First-principles data

According to r²SCAN, rhombohedral Bi2Al9CaSb7Te in R3m (temperature: 300) has a lattice thermal conductivity along c at 300 K by the Boltzmann equation in r2SCAN of 4.24 W/(m K). At the r²SCAN+rVV10 level, Pb4AsP3 in P-3 (temperature: 300) shows a lattice thermal conductivity along c at 300 K by the Boltzmann equation in r2SCAN of 0.63 W/(m K). At the r²SCAN level, tetragonal Fe2YLuLi2H12 in P-4m2 (temperature: 300) shows a lattice thermal conductivity along c at 300 K by the Boltzmann equation in r2SCAN of 3.74 W/(m K). At the r²SCAN level, orthorhombic Be2B2O5 in Imm2 (temperature: 300) shows a lattice thermal conductivity along c at 300 K by the Boltzmann equation in r2SCAN of 52.48 W/(m K). At the r²SCAN+rVV10 level, tetragonal MgLiKSiS4 in I-4 (temperature: 300) shows a lattice thermal conductivity along c at 300 K by the Boltzmann equation in r2SCAN of 1.88 W/(m K). According to r²SCAN, monoclinic Ge3P5 in C2/m (temperature: 300) has a lattice thermal conductivity along c at 300 K by the Boltzmann equation in r2SCAN of 3.33 W/(m K). According to r²SCAN, CuGaSi2As4 in I-42m (temperature: 300) has a lattice thermal conductivity along c at 300 K by the Boltzmann equation in r2SCAN of 25.00 W/(m K). At the r²SCAN level, tetragonal WAl2O6 in P42/mnm (temperature: 300) shows a lattice thermal conductivity along c at 300 K by the Boltzmann equation in r2SCAN of 12.96 W/(m K). At the r²SCAN level, 3C-SiC in F-43m (temperature: 300) shows a lattice thermal conductivity along c at 300 K by the Boltzmann equation in r2SCAN of 491.76 W/(m K). Experimentally, it has a thermal conductivity of 490 W/(m K) (β (3C), single crystal, 300 K). According to r²SCAN, trigonal GaZnPS in P3m1 (temperature: 300, grain: 20) has a lattice thermal conductivity along c at 300 K by the Boltzmann equation in r2SCAN of 25.37 W/(m K). According to r²SCAN+rVV10, orthorhombic MgTe2 in Pbca (temperature: 300) has a lattice thermal conductivity along c at 300 K by the Boltzmann equation in r2SCAN of 2.87 W/(m K). According to r²SCAN, LaLu(BO3)2 in P-1 (temperature: 300) has a lattice thermal conductivity along c at 300 K by the Boltzmann equation in r2SCAN of 1.20 W/(m K). At the r²SCAN level, rock-salt CaS in Fm-3m (temperature: 300) shows a lattice thermal conductivity along c at 300 K by the Boltzmann equation in r2SCAN of 27.10 W/(m K). According to r²SCAN, Be4TeSe3 in P-43m (temperature: 300) has a lattice thermal conductivity along c at 300 K by the Boltzmann equation in r2SCAN of 46.94 W/(m K). At the r²SCAN level, CaPtO3 in Cmcm (temperature: 300) shows a lattice thermal conductivity along c at 300 K by the Boltzmann equation in r2SCAN of 22.05 W/(m K). According to r²SCAN+rVV10, monoclinic SnCs5P3 in P21/c (temperature: 300) has a lattice thermal conductivity along c at 300 K by the Boltzmann equation in r2SCAN of 0.24 W/(m K). At the r²SCAN level, Ca2AgSc2Ge2O8(AsO4) in I41/acd (temperature: 300) shows a lattice thermal conductivity along c at 300 K by the Boltzmann equation in r2SCAN of 2.68 W/(m K). At the r²SCAN level, B2OS2 in Cmc21 (temperature: 300, grain: 20) shows a lattice thermal conductivity along c at 300 K by the Boltzmann equation in r2SCAN of 35.61 W/(m K). At the r²SCAN+rVV10 level, tetragonal Al2MgSiAs4 in I-4 (temperature: 300) shows a lattice thermal conductivity along c at 300 K by the Boltzmann equation in r2SCAN of 30.85 W/(m K). At the r²SCAN+rVV10 level, monoclinic In2AgCsTe4 in C2/c (temperature: 300) shows a lattice thermal conductivity along c at 300 K by the Boltzmann equation in r2SCAN of 0.26 W/(m K). At the r²SCAN level, rock-salt MgO (temperature: 300, grain: 20) shows a lattice thermal conductivity along c at 300 K by the Boltzmann equation in r2SCAN of 57.99 W/(m K). Experiment gives it a thermal conductivity of 34.3 W/(m K) (298 K). According to r²SCAN, KLuMg6S8 in R-3m (temperature: 300) has a lattice thermal conductivity along c at 300 K by the Boltzmann equation in r2SCAN of 2.60 W/(m K). According to r²SCAN, tetragonal Hg2BaAs2 in I41/amd (temperature: 300) has a lattice thermal conductivity along c at 300 K by the Boltzmann equation in r2SCAN of 1.04 W/(m K). At the r²SCAN+rVV10 level, orthorhombic MoWTeSe3 in Pmn21 (temperature: 300) shows a lattice thermal conductivity along c at 300 K by the Boltzmann equation in r2SCAN of 2.33 W/(m K). According to r²SCAN, cubic Bi4Ag3La3 in I-43d (temperature: 300) has a lattice thermal conductivity along c at 300 K by the Boltzmann equation in r2SCAN of 1.45 W/(m K). At the r²SCAN+rVV10 level, Be2GeS4 in I-42m (temperature: 300) shows a lattice thermal conductivity along c at 300 K by the Boltzmann equation in r2SCAN of 29.64 W/(m K). At the r²SCAN level, tetragonal Hf2Ac2O5S2 in I4/mmm (temperature: 300) shows a lattice thermal conductivity along c at 300 K by the Boltzmann equation in r2SCAN of 5.69 W/(m K). According to r²SCAN, BaSr3In6Ga2Ge15 in R3 (temperature: 300) has a lattice thermal conductivity along c at 300 K by the Boltzmann equation in r2SCAN of 0.28 W/(m K). At the r²SCAN+rVV10 level, tetragonal ZnCd2HgSe4 in P-42m (temperature: 300) shows a lattice thermal conductivity along c at 300 K by the Boltzmann equation in r2SCAN of 1.39 W/(m K). According to r²SCAN, β-GaN (temperature: 300, grain: 2) has a lattice thermal conductivity along c at 300 K by the Boltzmann equation in r2SCAN of 223.79 W/(m K). In experiments on GaN (P63mc), the thermal conductivity is 2 W/(cm K), or 200 W/(m K) (single crystal, 1e+18 carriers per cm³, along c, 298 K, n-type, laser flash). According to r²SCAN, CdSc2O4 in Fd-3m (temperature: 300) has a lattice thermal conductivity along c at 300 K by the Boltzmann equation in r2SCAN of 13.61 W/(m K). At the r²SCAN level, calcite-type AlBO3 (temperature: 300) shows a lattice thermal conductivity along c at 300 K by the Boltzmann equation in r2SCAN of 42.54 W/(m K).